First-principles data

Crystal, System, Functional, Remark, Vertical level above valence band of amorphous InGaZnO4 (charge 0 to +1) [eV], Relaxation energy after the vertical transition (charge 0 to +1) [eV], Mass-weighted displacement ΔQ between the charge states (+1/0) [amu^½ Å]
H interstitial near the amorphous SiO₂/amorphous InGaZnO₄ interface, "on the a-InGaZnO₄ side, 4.0 Å from interface 2, bonds: 1 O at charge +1, 1 Ga at charge -1", HSE06, one site in one model; one charge is only metastable; its depth differs with its charge; this method missed its lab check; includes rebonding, 0.22, 5.65, 16.7